Computed values

β-Si3N4 (P63/m), interstitial H, charge 0, spin 1/2, about C3h symmetry, nucleus: N with 3 Si at 1.74 Å, 2.8 Å from the atom with the most spin, mean of 6 alike | HSE (remark: this charge is never the stable one) | principal ¹⁴N hyperfine value (smallest in size) -0.42 MHz | principal ¹⁴N hyperfine value (middle in size) -0.47 MHz | principal ¹⁴N hyperfine value (largest in size) 1.50 MHz | core-polarization part of the isotropic ¹⁴N hyperfine coupling -0.47 MHz